First-principles data

Formula  System  Functional  Remark  Harmonic normal-mode frequency [cm⁻¹]
SiO2(101) (α-cristobalite, 4.9 single silanols/nm²)  band of the O-H stretch of hydrogen-bonded OH bonded to Al and Si (one mode per cell) at the reacting site after the step Al-O-H* + HfCl4 → Al-O-HfCl3* + HCl (earlier: AlMe3 monomer binds at O-H and loses Me as CH4, then H2O replaces the grafted group's Me with OH, releasing CH4 (twice)), A_cell = 1.6 nm²  rev-vdW-DF2  such values missed their lab check in r2SCAN+rVV10; the product may have lower forms  2975